Relaxed structures from a DFT study of these cases:
- N on Si's site with added H near the interface of SiO2 on Si(001) (model 3)
- N on Si's site near the interface of SiO2 on Si(001) (model 3)

They can include metastable forms and reference structures, such as a clean host or a free molecule. Learned potentials proposed many of the starting structures, and made any amorphous part.

A periodic cell (H6NO69Si132, net moment 1 μB), relaxed in r2SCAN:
208
Lattice="10.8886 0 0 0 10.8886 0 0.5359 0.1607 30.0152" pbc="T T T"
O 8.317 2.735 0.246
O 2.819 8.223 0.152
Si 1.673 7.133 0.62
Si 3.937 9.346 0.622
Si 1.298 1.279 0.703
Si 4.395 4.104 0.66
Si 9.151 9.104 0.737
Si 7.256 1.59 0.784
Si 7.455 7.396 0.753
Si 9.436 3.788 0.853
Si 2.814 5.425 1.844
Si 5.579 8.229 1.92
Si 2.843 0.06 1.971
Si 8.318 5.54 1.957
Si 0.095 8.228 1.973
Si 5.677 2.78 2.07
Si 8.307 10.857 2.08
Si 0.045 2.609 2.164
Si 4.217 6.787 3.239
Si 4.226 1.405 3.33
Si 1.476 4.099 3.3
Si 1.453 9.598 3.335
Si 6.978 4.192 3.388
Si 9.708 6.809 3.363
Si 6.835 9.586 3.385
Si 9.625 1.277 3.51
Si 2.845 8.175 4.609
Si 5.527 0.057 4.747
Si 2.845 2.763 4.671
Si 8.284 2.758 4.734
Si 0.15 5.445 4.712
Si 5.547 5.497 4.698
Si 8.267 8.186 4.662
Si 0.136 10.865 4.805
Si 4.193 4.126 6.041
Si 1.502 6.839 6.027
Si 4.162 9.539 6.033
Si 1.49 1.404 6.063
Si 6.9 1.42 6.079
Si 9.666 4.096 6.071
Si 6.917 6.845 6.052
Si 9.606 9.516 6.077
Si 11.009 2.738 7.431
Si 5.541 2.778 7.412
Si 2.844 5.487 7.403
Si 8.277 5.458 7.393
Si 5.549 8.211 7.397
Si 10.989 8.162 7.389
Si 2.82 10.908 7.4
Si 8.262 10.922 7.412
Si 4.18 1.402 8.731
Si 9.637 6.808 8.748
Si 1.428 9.556 8.737
Si 9.625 1.383 8.78
Si 1.484 4.114 8.753
Si 6.916 4.117 8.774
Si 4.197 6.856 8.766
Si 6.89 9.576 8.769
Si 5.513 0.067 10.1
Si 8.252 2.735 10.142
Si 2.842 2.753 10.103
Si 10.996 5.45 10.098
Si 5.569 5.499 10.115
Si 2.797 8.222 10.088
Si 8.27 8.183 10.076
Si 10.975 10.898 10.127
Si 1.471 1.39 11.441
Si 4.22 4.116 11.448
Si 1.474 6.811 11.429
Si 4.106 9.641 11.436
Si 6.861 1.376 11.504
Si 9.639 4.109 11.464
Si 6.913 6.876 11.476
Si 9.611 9.507 11.465
Si 5.476 8.286 12.717
Si 11.003 2.722 12.786
Si 2.865 5.48 12.78
Si 8.289 5.494 12.819
Si 10.984 8.127 12.798
Si 8.183 10.811 12.803
Si 2.778 0.085 12.887
Si 5.54 2.797 12.875
Si 9.576 1.316 14.019
Si 1.495 4.114 14.101
Si 4.215 6.909 14.091
Si 1.418 9.496 14.148
Si 6.94 4.178 14.202
Si 9.674 6.779 14.2
Si 6.711 9.583 14.217
Si 4.114 1.516 14.26
Si 8.358 2.731 15.412
Si 5.899 5.91 15.437
Si 10.648 10.609 15.366
Si 11.068 5.426 15.515
Si 2.869 8.244 15.511
Si 5.491 0.21 15.596
Si 2.992 3.097 15.62
Si 7.139 8.043 16.01
O 0.641 0.571 16.459
Si 10.048 3.688 16.706
Si 4.251 4.797 16.749
Si 7.224 1.285 16.843
Si 1.753 6.631 16.797
Si 4.464 9.407 16.826
Si 8.978 9.534 16.783
O 2.23 2.509 16.985
Si 0.7 1.987 17.24
N 5.844 8.377 17.217
O 3.001 5.701 17.334
O 8.18 10.903 17.298
O 4.908 4.017 18.01
H 9.54 4.12 18.028
O 6.856 2.233 18.138
O 0.911 7.189 18.076
O 9.839 9.014 18.084
H 3.836 9.849 18.101
O 0.342 1.589 18.754
Si 6.243 3.589 18.803
O 7.264 4.865 18.828
Si 10.473 7.713 18.825
O 9.317 6.57 18.856
Si 6.188 8.069 18.867
Si 7.793 6.321 19.385
O 6.402 9.556 19.564
O 4.882 7.447 19.655
Si 10.88 1.267 20.279
O 5.786 3.227 20.299
O 10.96 8.12 20.309
O 4.863 0.75 20.597
O 9.276 1.14 20.588
O 0.643 10.72 20.692
Si 5.77 10.322 20.857
O 3.249 2.77 20.994
O 7.895 6.243 21.012
Si 4.777 2.284 21.143
O 0.598 2.492 21.105
Si 4.583 7.645 21.242
Si 10.896 9.37 21.326
O 3.065 7.178 21.524
O 1.67 4.829 21.554
O 4.855 9.208 21.622
O 9.325 9.633 21.649
Si 8.619 0.198 21.748
O 7.029 10.883 21.696
Si 1.876 3.212 21.752
O 5.582 6.723 22.112
Si 2.396 5.993 22.403
Si 7.043 6.096 22.378
O 5.29 2.437 22.677
O 0.784 9.036 22.693
O 6.967 4.534 22.793
O 8.943 0.865 23.179
O 3.589 5.222 23.179
O 1.865 2.705 23.278
O 1.413 6.638 23.507
Si 6.204 3.374 23.63
O 7.697 6.963 23.571
Si 0.711 8.026 23.948
H 2.206 3.247 23.996
O 10.081 7.703 24.334
O 7.237 2.437 24.436
Si 8.176 1.131 24.568
O 5.292 4.114 24.747
Si 3.988 5.054 24.723
Si 8.657 7.191 24.844
O 7.291 10.711 24.967
O 1.436 8.688 25.214
O 2.724 4.271 25.377
O 4.223 6.5 25.381
O 9.337 1.421 25.649
O 8.795 5.759 25.599
O 5.527 8.79 25.772
O 8.065 8.322 25.852
H 2.92 10.61 25.913
Si 6.969 9.509 26.006
O 0.766 2.715 26.22
Si 2.203 9.438 26.421
Si 4.614 7.635 26.465
Si 10.189 2.23 26.741
Si 2.045 3.584 26.67
O 3.277 8.357 27.025
O 9.379 3.588 27.118
Si 9.002 5.165 27.086
O 3.151 2.622 27.341
O 5.304 4.187 27.464
O 1.132 9.933 27.538
O 6.966 10.184 27.482
O 5.438 6.861 27.636
O 5.415 1.472 27.731
O 1.668 4.787 27.667
O 10.205 6.034 27.764
O 7.628 5.359 27.902
O 10.431 1.189 27.961
Si 4.595 2.833 28.027
Si 6.047 5.457 28.17
Si 6.162 0.252 28.505
Si 0.607 5.544 28.613
Si 11.083 10.727 28.591
O 9.953 9.715 29.173
O 1.389 6.768 29.308
H 7.705 7.334 29.333
O 5.075 10.23 29.293
O 7.21 0.946 29.508
O 4.422 3.104 29.617
H 2.316 2.374 29.697
O 10.951 4.465 29.674
O 5.788 5.35 29.771
O 1.03 0.255 29.91

A periodic cell (H6NO69Si132, net moment 1 μB), relaxed in r2SCAN:
208
Lattice="10.8886 0 0 0 10.8886 0 0.5359 0.1607 30.0152" pbc="T T T"
O 8.311 2.72 0.247
O 2.808 8.211 0.154
Si 1.664 7.116 0.62
Si 3.925 9.335 0.623
Si 1.278 1.278 0.699
Si 4.39 4.096 0.659
Si 9.142 9.089 0.741
Si 7.248 1.574 0.782
Si 7.443 7.383 0.756
Si 9.425 3.773 0.863
Si 2.81 5.416 1.849
Si 5.57 8.222 1.924
Si 2.826 0.052 1.964
Si 8.309 5.529 1.962
Si 0.087 8.214 1.973
Si 5.671 2.77 2.068
Si 8.302 10.848 2.083
Si 10.924 2.6 2.177
Si 4.211 6.782 3.246
Si 4.214 1.398 3.327
Si 1.47 4.094 3.306
Si 1.443 9.59 3.335
Si 6.97 4.181 3.392
Si 9.699 6.801 3.367
Si 6.829 9.58 3.388
Si 9.615 1.267 3.518
Si 2.837 8.173 4.613
Si 5.52 0.053 4.747
Si 2.841 2.759 4.675
Si 8.279 2.754 4.741
Si 0.146 5.444 4.717
Si 5.544 5.492 4.703
Si 8.262 8.184 4.667
Si 0.132 10.859 4.809
Si 4.186 4.127 6.048
Si 1.496 6.839 6.035
Si 4.155 9.538 6.037
Si 1.486 1.402 6.067
Si 6.893 1.417 6.083
Si 9.663 4.095 6.077
Si 6.914 6.844 6.058
Si 9.604 9.513 6.085
Si 11.01 2.742 7.436
Si 5.541 2.785 7.416
Si 2.837 5.49 7.413
Si 8.284 5.468 7.401
Si 5.535 8.202 7.4
Si 10.991 8.167 7.403
Si 2.821 10.915 7.407
Si 8.26 10.921 7.416
Si 4.174 1.42 8.737
Si 1.439 9.559 8.748
Si 9.626 1.386 8.782
Si 1.478 4.121 8.769
Si 6.917 4.131 8.771
Si 9.645 6.814 8.768
Si 4.186 6.854 8.787
Si 6.879 9.571 8.759
Si 5.511 0.073 10.083
Si 2.846 2.777 10.121
Si 8.262 2.759 10.132
Si 5.564 5.492 10.13
Si 11.009 5.464 10.13
Si 2.797 8.228 10.121
Si 8.251 8.184 10.076
Si 10.987 10.908 10.127
Si 1.478 1.407 11.448
Si 9.601 9.52 11.435
Si 4.121 9.661 11.446
Si 6.86 1.401 11.459
Si 4.225 4.125 11.495
Si 9.632 4.122 11.482
Si 1.491 6.818 11.489
Si 6.9 6.872 11.488
Si 5.51 8.327 12.732
Si 8.207 10.88 12.745
Si 11.033 2.764 12.794
Si 8.255 5.485 12.845
Si 10.919 8.119 12.79
Si 2.79 0.107 12.895
Si 5.537 2.754 12.89
Si 2.929 5.524 12.862
Si 9.582 1.366 13.999
Si 1.529 4.14 14.131
Si 1.339 9.539 14.071
Si 6.956 4.093 14.197
Si 4.225 7.054 14.179
Si 6.839 9.599 14.173
Si 4.157 1.467 14.325
Si 9.581 6.815 14.251
Si 10.696 10.716 15.353
Si 8.363 2.716 15.461
Si 11.04 5.425 15.497
Si 7.91 7.945 15.514
Si 2.703 8.304 15.473
Si 5.535 0.085 15.636
Si 3.071 3.143 15.628
Si 5.752 6.726 16.014
O 0.828 0.72 16.281
Si 10.072 3.693 16.735
Si 4.313 4.896 16.745
Si 1.702 6.624 16.787
Si 4.296 9.351 16.817
Si 9.094 9.627 16.81
Si 7.214 1.248 16.867
O 2.315 2.632 17.037
Si 0.799 2.042 17.218
N 5.37 8.01 17.217
O 2.982 5.723 17.295
O 8.2 10.903 17.359
O 4.929 4.049 17.988
O 6.827 2.206 18.146
H 9.581 4.127 18.063
O 0.875 7.147 18.091
O 9.902 9.062 18.119
H 3.696 9.906 18.061
O 0.414 1.457 18.671
Si 6.24 3.58 18.796
O 7.295 4.825 18.828
Si 5.989 7.926 18.814
O 9.252 6.638 18.872
Si 10.465 7.722 18.85
O 6.143 9.495 19.341
Si 7.725 6.322 19.357
O 4.859 7.262 19.801
Si 10.924 1.232 20.211
O 5.765 3.223 20.287
O 10.982 8.107 20.331
O 4.81 0.747 20.549
O 9.317 1.107 20.496
Si 5.701 10.29 20.705
O 0.687 10.712 20.713
O 0.605 2.516 20.974
O 3.241 2.789 21.017
O 7.765 6.288 20.988
Si 4.761 2.274 21.128
Si 10.924 9.365 21.342
Si 4.565 7.62 21.351
O 7.046 10.807 21.422
O 1.64 4.856 21.515
Si 8.607 0.182 21.637
O 3.03 7.221 21.64
O 4.858 9.206 21.583
O 9.353 9.636 21.644
Si 1.838 3.236 21.707
O 5.543 6.757 22.302
Si 2.341 5.988 22.429
Si 7.017 6.105 22.409
O 5.305 2.403 22.656
O 0.789 9.023 22.718
O 6.955 4.531 22.791
O 8.803 0.892 23.069
O 1.726 2.732 23.231
O 3.521 5.18 23.183
O 1.337 6.596 23.536
Si 6.189 3.364 23.62
O 7.775 6.947 23.553
H 2.116 3.229 23.957
Si 0.714 8.024 23.98
O 10.091 7.761 24.427
Si 8.14 1.119 24.517
O 7.204 2.432 24.458
O 5.265 4.104 24.725
Si 3.953 5.03 24.721
Si 8.668 7.188 24.867
O 7.283 10.685 24.939
O 1.502 8.68 25.209
O 2.707 4.228 25.38
O 4.182 6.478 25.381
O 9.352 1.401 25.547
O 8.801 5.746 25.602
O 5.5 8.775 25.751
O 8.025 8.296 25.866
Si 6.942 9.496 25.99
H 2.943 10.608 25.973
O 0.761 2.67 26.213
Si 2.222 9.424 26.447
Si 4.605 7.612 26.457
Si 10.168 2.187 26.687
Si 2.031 3.546 26.674
O 9.362 3.544 27.078
Si 8.995 5.125 27.079
O 3.285 8.336 27.057
O 3.135 2.588 27.353
O 5.28 4.17 27.458
O 1.122 9.898 27.545
O 6.942 10.18 27.462
O 5.453 6.838 27.61
O 5.406 1.461 27.737
O 1.654 4.749 27.671
O 10.194 5.988 27.772
O 10.373 1.129 27.899
O 7.621 5.31 27.897
Si 4.58 2.816 28.032
Si 6.041 5.432 28.159
Si 6.151 0.237 28.504
Si 0.601 5.512 28.62
Si 11.057 10.705 28.574
O 9.941 9.69 29.176
O 1.384 6.741 29.309
H 7.697 7.317 29.336
O 5.069 10.213 29.293
O 7.205 0.923 29.507
O 4.413 3.094 29.621
H 2.307 2.387 29.712
O 10.951 4.44 29.688
O 5.776 5.339 29.76
O 0.993 0.282 29.883

A periodic cell (H6NO69Si132, charge -1), relaxed in r2SCAN:
208
Lattice="10.8886 0 0 0 10.8886 0 0.5359 0.1607 30.0152" pbc="T T T"
O 2.807 8.211 0.138
O 8.312 2.718 0.239
Si 1.664 7.117 0.612
Si 3.925 9.337 0.606
Si 1.275 1.298 0.698
Si 4.403 4.094 0.666
Si 7.448 7.385 0.745
Si 9.145 9.094 0.731
Si 7.25 1.577 0.79
Si 9.422 3.774 0.861
Si 2.811 5.414 1.836
Si 2.822 0.052 1.947
Si 5.569 8.222 1.908
Si 8.307 5.53 1.955
Si 0.088 8.214 1.964
Si 5.676 2.769 2.077
Si 8.304 10.845 2.079
Si 10.919 2.606 2.178
Si 4.211 6.779 3.232
Si 4.211 1.392 3.317
Si 1.471 4.095 3.299
Si 1.446 9.588 3.325
Si 6.975 4.182 3.393
Si 9.699 6.799 3.358
Si 6.827 9.576 3.377
Si 9.615 1.264 3.514
Si 2.837 8.166 4.602
Si 5.515 0.046 4.737
Si 8.278 2.746 4.739
Si 2.839 2.753 4.664
Si 0.144 5.439 4.709
Si 5.54 5.49 4.694
Si 8.259 8.179 4.657
Si 0.134 10.854 4.799
Si 4.187 4.117 6.035
Si 1.496 6.831 6.025
Si 6.906 6.842 6.047
Si 4.152 9.53 6.027
Si 1.485 1.398 6.056
Si 6.89 1.404 6.077
Si 9.661 4.087 6.069
Si 9.605 9.506 6.071
Si 11.009 2.732 7.427
Si 5.535 2.77 7.405
Si 2.838 5.477 7.4
Si 8.271 5.457 7.383
Si 5.533 8.202 7.395
Si 10.985 8.156 7.389
Si 2.812 10.901 7.394
Si 8.26 10.905 7.408
Si 4.172 1.395 8.723
Si 9.631 6.801 8.743
Si 1.427 9.549 8.737
Si 9.626 1.37 8.769
Si 1.478 4.111 8.757
Si 6.91 4.117 8.759
Si 4.182 6.847 8.77
Si 6.886 9.555 8.763
Si 5.518 0.061 10.078
Si 2.835 2.742 10.1
Si 8.262 2.743 10.11
Si 5.561 5.489 10.11
Si 10.991 5.455 10.098
Si 2.784 8.212 10.102
Si 8.253 8.155 10.079
Si 10.969 10.884 10.125
Si 1.469 1.376 11.439
Si 4.203 4.118 11.445
Si 4.129 9.626 11.419
Si 6.869 1.396 11.455
Si 9.642 4.099 11.453
Si 1.427 6.835 11.46
Si 6.917 6.826 11.497
Si 9.582 9.498 11.452
Si 5.503 8.279 12.714
Si 10.991 2.713 12.772
Si 5.565 2.803 12.838
Si 8.295 5.424 12.849
Si 2.848 5.496 12.77
Si 10.918 8.142 12.838
Si 8.187 10.857 12.757
Si 2.788 10.936 12.854
Si 9.627 1.267 14.021
Si 1.475 4.119 14.081
Si 4.219 6.907 14.07
Si 1.341 9.572 14.139
Si 4.17 1.48 14.179
Si 6.808 9.561 14.18
Si 6.935 4.107 14.264
Si 9.562 6.806 14.283
Si 5.902 5.934 15.432
Si 2.754 8.211 15.401
Si 10.447 10.443 15.42
Si 8.348 2.555 15.472
Si 2.985 3.015 15.519
Si 11.011 5.375 15.519
Si 7.774 7.842 15.498
Si 5.49 0.13 15.554
O 11.133 0.389 16.695
O 2.18 2.228 16.742
Si 10.032 3.594 16.716
Si 4.238 4.74 16.675
Si 4.006 9.656 16.735
Si 1.726 6.584 16.758
Si 7.17 1.089 16.966
Si 0.661 1.854 17.214
O 2.986 5.646 17.256
Si 8.265 8.941 17.557
H 3.118 10.464 17.618
O 4.979 8.712 17.673
O 7.757 10.541 17.654
O 4.916 3.985 17.952
H 9.532 4.027 18.043
O 0.993 7.153 18.105
O 9.797 8.839 18.143
O 6.865 2.226 18.152
N 7.336 7.943 18.726
O 0.63 1.684 18.822
Si 6.264 3.633 18.759
O 7.222 4.978 18.774
Si 10.564 7.615 18.896
O 9.483 6.398 19.025
Si 5.771 8.569 19.062
Si 7.88 6.39 19.343
O 5.024 7.416 19.963
Si 11.008 1.283 20.273
O 5.806 3.281 20.269
O 11.095 8.106 20.348
O 9.385 1.13 20.455
O 4.772 0.816 20.63
Si 5.614 10.31 20.695
O 0.742 10.727 20.718
O 3.269 2.902 21.021
O 7.71 6.343 20.956
Si 4.785 2.366 21.13
O 0.614 2.494 21.199
O 7.082 10.791 21.196
Si 10.967 9.379 21.328
Si 8.617 0.18 21.535
Si 4.634 7.704 21.509
O 1.637 4.886 21.619
O 9.386 9.645 21.58
O 3.096 7.246 21.708
Si 1.885 3.266 21.796
O 4.872 9.299 21.785
Si 7.083 6.17 22.421
Si 2.382 6.023 22.489
O 5.605 6.831 22.462
O 5.343 2.508 22.655
O 0.779 9.055 22.739
O 7.037 4.599 22.823
O 8.726 0.874 22.989
O 3.567 5.204 23.226
O 1.905 2.74 23.318
O 7.954 7.009 23.492
Si 6.249 3.432 23.627
O 1.398 6.653 23.603
H 2.302 3.258 24.023
Si 0.778 8.088 24.022
O 7.245 2.465 24.449
Si 8.154 1.131 24.465
O 10.193 7.812 24.579
O 5.345 4.169 24.753
Si 4.013 5.063 24.758
Si 8.737 7.227 24.876
O 7.296 10.715 24.941
O 1.626 8.798 25.183
O 9.413 1.41 25.446
O 2.783 4.246 25.427
O 4.206 6.514 25.415
O 8.801 5.769 25.591
O 5.513 8.809 25.776
O 8.033 8.318 25.852
Si 6.962 9.523 25.99
H 3.034 10.675 26.103
O 0.791 2.684 26.199
Si 4.633 7.641 26.492
Si 2.285 9.477 26.488
Si 10.188 2.187 26.625
Si 2.059 3.55 26.686
O 9.366 3.535 27.014
Si 9.002 5.117 27.053
O 3.314 8.358 27.1
O 3.143 2.576 27.374
O 5.27 4.184 27.464
O 1.134 9.905 27.55
O 6.975 10.199 27.465
O 5.489 6.854 27.631
O 5.428 1.471 27.727
O 1.669 4.745 27.684
O 10.359 1.118 27.834
O 10.203 5.972 27.75
O 7.632 5.285 27.883
Si 4.593 2.817 28.038
Si 6.057 5.433 28.165
Si 6.162 0.244 28.502
Si 0.602 5.508 28.617
Si 11.051 10.722 28.555
O 9.942 9.705 29.164
O 1.375 6.745 29.301
H 7.709 7.313 29.323
O 5.07 10.212 29.27
O 7.201 0.926 29.517
O 4.44 3.083 29.627
H 2.32 2.419 29.73
O 10.943 4.437 29.679
O 5.799 5.331 29.765
O 0.975 0.334 29.855

A periodic cell (H6NO69Si132, charge -1), relaxed in r2SCAN:
208
Lattice="10.8886 0 0 0 10.8886 0 0.5359 0.1607 30.0152" pbc="T T T"
O 2.815 8.191 0.132
O 8.313 2.707 0.239
Si 1.667 7.106 0.618
Si 3.934 9.314 0.609
Si 1.296 1.248 0.695
Si 4.395 4.092 0.665
Si 9.151 9.081 0.731
Si 7.246 1.567 0.78
Si 7.462 7.364 0.75
Si 9.437 3.754 0.851
Si 2.81 5.399 1.846
Si 5.58 8.196 1.91
Si 2.841 0.024 1.964
Si 8.326 5.508 1.958
Si 0.095 8.202 1.971
Si 5.676 2.758 2.07
Si 8.301 10.829 2.074
Si 0.044 2.57 2.162
Si 4.223 6.753 3.239
Si 4.23 1.37 3.326
Si 1.481 4.058 3.299
Si 1.459 9.561 3.337
Si 6.987 4.157 3.392
Si 9.716 6.775 3.365
Si 6.839 9.548 3.382
Si 9.626 1.237 3.509
Si 2.853 8.136 4.61
Si 2.852 2.723 4.675
Si 8.292 2.718 4.738
Si 0.159 5.406 4.713
Si 5.554 5.46 4.701
Si 8.272 8.148 4.666
Si 5.534 10.908 4.744
Si 0.141 10.825 4.807
Si 4.205 4.084 6.048
Si 1.517 6.793 6.031
Si 4.173 9.497 6.032
Si 1.5 1.36 6.067
Si 6.913 1.374 6.084
Si 9.679 4.051 6.073
Si 6.925 6.804 6.058
Si 9.617 9.471 6.086
Si 0.133 2.693 7.437
Si 5.557 2.734 7.418
Si 2.857 5.444 7.415
Si 8.291 5.413 7.395
Si 11.003 8.111 7.396
Si 5.554 8.169 7.403
Si 2.832 10.859 7.402
Si 8.277 10.878 7.425
Si 4.197 1.349 8.731
Si 1.446 9.503 8.743
Si 9.643 1.337 8.796
Si 1.498 4.066 8.764
Si 6.939 4.069 8.78
Si 9.658 6.748 8.758
Si 4.209 6.814 8.783
Si 6.904 9.523 8.777
Si 2.862 2.697 10.102
Si 11.009 5.385 10.121
Si 5.599 5.458 10.119
Si 8.288 8.125 10.078
Si 2.797 8.167 10.113
Si 10.998 10.842 10.137
Si 5.531 10.908 10.108
Si 8.282 2.698 10.161
Si 4.249 4.063 11.431
Si 4.124 9.589 11.444
Si 1.499 1.334 11.452
Si 6.888 1.331 11.506
Si 9.657 4.056 11.521
Si 1.462 6.763 11.462
Si 6.967 6.799 11.496
Si 9.64 9.435 11.465
Si 5.523 8.233 12.693
Si 11.035 2.643 12.822
Si 2.882 5.407 12.757
Si 10.918 8.012 12.845
Si 8.218 10.755 12.785
Si 5.579 2.77 12.868
Si 8.366 5.472 12.899
Si 2.805 10.927 12.906
Si 4.264 6.827 14.03
Si 9.606 1.21 14.06
Si 1.521 4.069 14.122
Si 1.397 9.426 14.101
Si 6.976 4.121 14.236
Si 6.758 9.535 14.191
Si 4.167 1.502 14.258
Si 9.503 6.895 14.414
Si 11.063 5.419 15.449
Si 5.92 5.882 15.447
Si 2.886 8.165 15.377
Si 10.658 10.474 15.429
Si 5.575 0.19 15.547
Si 8.39 2.633 15.452
Si 3.04 3.067 15.63
Si 7.208 7.995 15.953
O 0.674 0.48 16.473
Si 4.42 9.408 16.639
Si 10.119 3.642 16.657
Si 1.768 6.615 16.718
Si 4.275 4.79 16.769
Si 7.32 1.145 16.92
Si 9.027 9.325 16.884
O 2.285 2.424 16.979
N 5.796 8.412 17.096
Si 0.744 1.924 17.2
O 3.001 5.689 17.341
O 8.284 10.777 17.438
O 0.913 7.39 17.881
H 3.746 9.852 17.894
H 9.637 4.016 18.007
O 5.007 4.054 18.033
O 6.87 2.135 18.174
Si 10.366 7.852 18.501
O 0.368 1.553 18.726
Si 6.31 3.522 18.821
O 9.544 6.447 18.829
Si 5.963 8.327 18.761
O 7.419 4.727 18.902
O 7.246 7.424 19.124
O 6.127 9.829 19.408
Si 8.097 6.1 19.47
O 4.721 7.65 19.584
O 10.808 8.491 19.941
Si 10.866 1.412 20.261
O 5.802 3.174 20.316
O 9.257 1.305 20.556
O 4.644 0.799 20.734
Si 5.676 10.448 20.833
O 0.61 10.914 20.837
O 0.556 2.722 20.971
O 3.221 2.962 20.988
O 8.189 5.999 21.092
Si 4.703 2.362 21.177
Si 4.662 7.699 21.201
Si 10.798 9.492 21.189
O 6.978 0.191 21.549
O 1.66 5.006 21.559
O 3.166 7.276 21.629
O 9.238 9.76 21.568
Si 8.566 0.339 21.671
Si 1.821 3.381 21.699
O 5.009 9.221 21.68
O 5.739 6.674 21.847
Si 7.146 6.036 22.326
Si 2.449 6.091 22.449
O 0.663 8.907 22.486
O 5.197 2.507 22.72
O 6.964 4.515 22.844
O 8.87 0.943 23.138
O 1.722 2.822 23.207
O 3.618 5.243 23.185
O 7.703 6.961 23.536
O 1.491 6.717 23.59
Si 6.162 3.386 23.671
H 2.138 3.283 23.941
Si 0.685 8.091 23.87
O 10.085 7.731 24.344
O 7.158 2.414 24.483
Si 8.132 1.133 24.552
Si 3.968 5.055 24.74
O 5.282 4.139 24.802
Si 8.654 7.196 24.816
O 7.278 10.683 24.927
O 1.406 8.928 25.041
O 2.7 4.251 25.36
O 4.183 6.504 25.391
O 9.302 1.416 25.628
O 8.815 5.766 25.573
O 8.027 8.306 25.83
O 5.489 8.796 25.785
Si 6.943 9.503 25.987
H 2.932 10.703 25.957
O 0.728 2.704 26.213
Si 2.158 9.521 26.346
Si 4.55 7.653 26.464
Si 10.143 2.23 26.728
Si 2.008 3.579 26.656
O 3.18 8.38 26.936
O 9.332 3.59 27.097
Si 8.963 5.171 27.067
O 3.107 2.625 27.352
O 5.239 4.198 27.469
O 1.059 9.957 27.461
O 6.952 10.202 27.452
O 1.618 4.799 27.626
O 5.377 1.469 27.73
O 5.341 6.878 27.661
O 7.559 5.387 27.827
O 10.15 6.023 27.795
O 10.372 1.193 27.956
Si 4.557 2.831 28.032
Si 5.989 5.472 28.16
Si 6.139 0.248 28.494
Si 0.573 5.527 28.612
Si 11.049 10.73 28.563
O 9.943 9.704 29.165
O 1.368 6.742 29.31
H 7.719 7.296 29.329
O 5.068 10.201 29.272
O 7.188 0.938 29.496
O 4.412 3.093 29.623
H 2.325 2.363 29.714
O 10.948 4.422 29.659
O 5.782 5.339 29.765
O 1.038 0.248 29.855
